DFT results

r²SCAN gives a Zn atom (bonded to 4 O; 3.51 Å from the defect) at interstitial H (charge -1; as H on metal; nearest metals Ga at 1.6 Å, Ga at 1.8 Å, Ga at 2.6 Å, Zn at 2.7 Å and Zn at 3.4 Å) in low-density amorphous InGaZnO₄ (5.24 g/cm³) (remark: such values missed their lab check; a learned potential made the glass; usually not the lowest form at this charge) a nuclear quadrupole coupling constant C_Q of ⁶⁷Zn of -23.7 MHz and an electric field gradient asymmetry parameter of 0.76.